Simulation summary

With HSE06 hybrid DFT, we obtain for the N(O) defect in sapphire (Al2O3) (charge +2, spin 1/2, about C1 symmetry, nucleus: O with 4 Al at 1.85 to 2.01 Å, 2.41 Å from the atom with the most spin) a ¹⁷O Fermi contact term of -15.2 MHz, a ¹⁷O dipolar hyperfine coupling T (A∥ = a_iso + 2T) of -14.4 MHz, a CQ(¹⁷O) of 2.22 MHz, a η of 0.12, a spin-up minus spin-down electron count in the atom's Voronoi cell of 0.080 electrons and an integrated s spin density inside the atomic PAW sphere of 0.002 electrons.

Calculations on 30° Shockley partial dislocation with an Co interstitial in cubic Si (Fd-3m) (Burgers vector 1/6⟨112⟩, line along ⟨110⟩, glide plane (111), core structure: glide set, with its core atoms paired along the line, one defect per 15.4 Å of line) with r2SCAN meta-GGA (remark: this method missed its lab check; for the charge and state that HSE06 prefers) yield a defect–dislocation binding energy at EF = EV + 0.14 eV, positive for attraction of 0.23 eV and a defect–dislocation binding energy at EF = EV + 0.73 eV, positive for attraction of 0.84 eV.

Calculations on Li4Ba3Sn8 (C2/m) (r2SCAN structure, axes b < c < a) with PBEsol + Boltzmann transport with a constant relaxation time (remark: the same calculation in r2SCAN missed its lab check on Hall coefficients for a constant mean free path; a component's sign depends on the scattering that is assumed; so anisotropic that a polycrystal's value can lie far from the mean) yield an ordinary ⟨RH⟩ (295 K, B → 0, orientation average) of -10.3 ×10⁻¹⁰ m³/C.

Calculations on the (Va(Mg)–Li(Mg)) defect complex in cubic MgO (Fm-3m) (in its lowest form at each charge) with HSE06 hybrid DFT (remark: the supercell may bias an open shell's anisotropy; a charge isn't stable at this strain; not checked against measurements) yield a defect level (0/-1) above Ev with +2% biaxial strain in the (001) plane, in the energetically preferred orientation of 1.350 eV.

Calculations on the ligand transfer O* + SiF4 → O-SiF3* + F*, which hands F to a top Hf atom (originally bonded to 5 O) on amorphous HfO2 with an unpassivated surface (1.19 nm² cell) with ωB97M-V//r2SCAN+rVV10 (remark: not checked against measurements; one patch of a glass that a learned potential made) yield a reaction energy referenced to the separated reactants of -2.61 eV and a ΔE (separated reactants → product, best site) of -3.07 eV.

Calculations on interstitial O in a non-crystalline In-Ga-Zn mixed oxide (In:Ga:Zn = 5:1:6 by moles of metal) (at a site where it rests at charge 0 as a peroxide ion, with O bonded to Zn at 2.15 Å, In at 2.26 Å, Zn at 2.45 Å, and O bonded to Zn at 2.01 Å, In at 2.23 Å, Ga at 2.32 Å, Fermi level at the conduction band minimum, against ½O2) with r2SCAN meta-GGA (remark: a learned potential made the glass; not checked against measurements, and a related check on crystals missed; a single hole may be bound too weakly; one site in one model; includes a lasting rearrangement of the glass) yield an E_form, charge state -1 of 0.47 eV.

Calculations on NH2 on the fluorinated (111) surface of bixbyite Y2O3 carrying 3.1 bridging F atoms per nm² (coverage 0.52 per nm², intact) with r2SCAN+rVV10 (remark: not checked against measurements) yield an Ead (negative values indicate attraction to the surface) of -0.90 eV.

With HSE06 on r2SCAN geometries, we obtain for an In atom (bonded to 5 O; 2.68 Å from the defect) at interstitial H (charge +1; as a hydroxyl; nearest metals Zn at 2.2 Å, Zn at 2.3 Å, In at 2.7 Å, In at 2.8 Å and Zn at 2.9 Å) in non-crystalline In-Zn oxide of metal composition In:Zn = 1:3 (remark: such values missed their lab check, which had only other elements; a learned potential made the glass) a C_Q (e²qQ/h) of ¹¹⁵In of 329 MHz.

With DFT (PBEsol), we obtain for the band of the umbrella of CH3 bonded to N (4 modes per cell) at the reacting site after the step O-H* + HfCp(NMe2)3 → O-Hf(C5H5)(NMe2)2* + HNMe2 on α-cristobalite SiO2(101) with a single-silanol density of 4.9 nm⁻² (1.6 nm² cell) (remark: such values missed their lab check in r2SCAN+rVV10; the product may have lower forms) an intensity-weighted mean harmonic frequency of 1382 cm^-1.

With ωB97M-V//ωB97X-D3(BJ), we obtain for gaseous SiFCl2I (name: dichlorofluoroiodosilane) an I 5p contribution to the orbital from which the electron is removed in vertical ionisation of 90 %, a Cl 3p contribution to the orbital from which the electron is removed in vertical ionisation of 8 % and a r.m.s. radius of the orbital that loses an electron on vertical ionisation of 1.7 Å.

With rev-vdW-DF2, we obtain for CH3 adsorbed on Si-terminated tetragonal WSi2(112) (remark: this method missed its lab check) an adsorption energy, with more negative values meaning stronger binding of -2.90 eV and an E_form using CH4 gas and H2 gas as references of -0.44 eV.

With one-shot HSE06 on r2SCAN+rVV10 orbitals and geometries, we obtain for a free-standing (001) film of 6 cation layers cut from polar orthorhombic (Pca21) Hf0.5Zr0.5O2 (polar axis c, Hf and Zr in alternate planes, at +3% biaxial strain, bare, faces named by its polarization as cut) (remark: not checked against measurements; the film left that phase as it relaxed, and what it became depends on the search; the k-mesh can miss a band edge) an ionization energy at the positive polar face of 8.33 eV, an E_vac − E_VBM at the negative polar surface of 8.33 eV, an electron affinity (EA) on the face with positive polarisation charge of 3.20 eV, a depth of the conduction band minimum below the vacuum level of the negative polar face of 3.20 eV and a calculated band-gap energy (counting any surface states) of 5.13 eV.

Calculations on an O atom (bonded to 2 In and 1 Ga; 3.38 Å from the defect) at an O vacancy (charge 0; the missing O was bonded to 1 In and 2 Ga; nearest metals In at 1.7 Å, Ga at 1.8 Å, Ga at 2.5 Å, Ga at 3.3 Å and In at 3.4 Å) in amorphous In-Ga oxide (In:Ga = 2:1) with r2SCAN meta-GGA (remark: such values missed their lab check; a learned potential made the glass; includes a lasting rearrangement of the glass) yield an oxygen-17 quadrupolar coupling C_Q of 3.66 MHz and a quadrupole asymmetry parameter η of 0.09.

With rev-vdW-DF2, we obtain for the reaction Al(C2H5)2Cl* → Al(C2H5)2* + Cl* on Al/Sc-terminated Al3Sc(111) (remark: this method missed its lab check; no saddle was found on the path) a top of the proposed energy profile, referenced to the adsorbed reactant of 0.10 eV and an apparent barrier along the proposed path, referenced to the gas-phase reactant of -1.60 eV.

Calculations on gaseous GaMe(NMe3) (name: methyl(trimethylamine)gallium) with PBE0-D3(BJ)//ωB97X-D3(BJ) (remark: not checked against measurements) yield a VIE of 6.73 eV and an adiabatic ionization energy (AIE) of 6.27 eV.

Calculations on adsorbed BHCl2 on Mo(111) with detailed balance with unit sticking on RPBE//rev-vdW-DF2 (remark: the same calculation in rev-vdW-DF2 missed its lab check on binding energies) yield a log10(k_des/s⁻¹) at 200 °C of -0.2, a log10(k_des/s⁻¹) at 300 °C of 2.7 and a log10(k_des/s⁻¹) at 400 °C of 4.7.

With ωB97M-V//ωB97X-D3(BJ), we obtain for TiF4 + HI → TiF3I + HF (gas-phase protonolysis) (remark: this method missed its lab check on transition metals' reaction enthalpies) a molar reaction enthalpy ΔrH at T = 298 K of 48.4 kJ mol⁻¹, a ΔG_rxn (100 °C, 1 bar) of 45.0 kJ mol⁻¹, a ΔG_rxn (200 °C, 1 bar) of 44.2 kJ mol⁻¹, a ΔG_rxn (300 °C, 1 bar) of 43.4 kJ mol⁻¹ and a ΔG_rxn (400 °C, 1 bar) of 42.5 kJ mol⁻¹.

Calculations on nitrogen substituting for oxygen in amorphous InGaZnO4 with a low density of 5.24 g/cm³ (mean over 6 sites with 2 Ga + 1 Zn around the replaced O) with HSE06 hybrid DFT (remark: a learned potential made the glass; not checked against measurements, and a related check on crystals missed) yield a (1+/1-) thermodynamic transition level above the valence band edge of 1.53 eV.

With r2SCAN+rVV10, we obtain for the reaction HBpin → B(pin)* + H* (HBpin = pinacolborane) on bare tungsten(110) (1.13 nm² cell) a dTS(B–H) of the bond cleaved in the reaction of 1.74 Å, a lower bound on the imaginary frequency of the transition state of 617 cm^-1 and a zero-point energy correction to the transition-state energy relative to the separated reactants of -0.15 eV.

Calculations on the gas-phase dissociative electron attachment e⁻ + BH(NEtMe) → BH⁻ + NEtMe with CCSD(T)//ωB97X-D3(BJ) (remark: not checked against measurements) yield a thermochemical threshold at 0 K of 4.41 eV.

With PBEsol ΔSCF on r2SCAN+rVV10 geometries, we obtain for a Cl atom (bonded to Al and 2 Ru of the surface) of reacted HfCl4 (split into Cl3Hf (on Al and Ru) and Cl (on Al and Ru)) on bare RuAl(110) (coverage 1.00 per nm²) (remark: not checked against measurements; other products may be lower) a ΔBE(Cl 2p3/2) vs. Cl bonded to Hf in HfCl4(g) (adsorbate-free surface work function Φ added) of -2.39 eV.

Calculations on cubic CoSi2 (Fm-3m) (fluorite-type structure, under a constant hydrostatic pressure of 4 GPa, in tension along [100], other stresses relaxed, stress and strain counted from the hydrostatic state) with r2SCAN meta-GGA (remark: run without spin, though a magnetic state lies lower at the highest stress; past the first instability in r2SCAN) yield an enthalpy per atom at 45% tensile strain relative to zero strain of 709.5 meV/atom, an enthalpy per atom at 47.5% tensile strain relative to zero strain of 778.8 meV/atom, an enthalpy per atom at 50% tensile strain relative to zero strain of 849.3 meV/atom, an enthalpy per atom at 52.5% tensile strain relative to zero strain of 920.5 meV/atom, an enthalpy per atom at 55% tensile strain relative to zero strain of 992.3 meV/atom and an enthalpy per atom at 57.5% tensile strain relative to zero strain of 1064.2 meV/atom.

With DFT-LDA, we obtain for rutile-structured TiO2 with 1 aluminum substituted for titanium and 1 interstitially incorporated hydrogen per 8 formula units (lowest arrangement found, (110) film clamped to the lattice of MoO2, space group P1, the ideal rutile cell's axes a ≤ b) (remark: the same calculation in PBEsol on the r2SCAN+rVV10 structure missed its lab check) an electronic contribution to the permittivity along a of 5.85, a high-frequency dielectric constant along b of 6.00 and an ε^∞_cc of 7.29.

Calculations on cation-codoped polar orthorhombic HfO2 containing Sc (6.25% of cation sites) and Nb (6.25% of cation sites) (stress-free, one quasi-random Hf28Sc2Nb2O64 cell, uniform polarization reversal with the polar and spacer layers swapping roles) with r2SCAN meta-GGA (remark: not checked against measurements) yield an energy difference between the reversed and initial states at fixed dopant positions of 1.3 meV per formula unit and a Ps along c (ΔP/2) of 52.4 μC/cm2.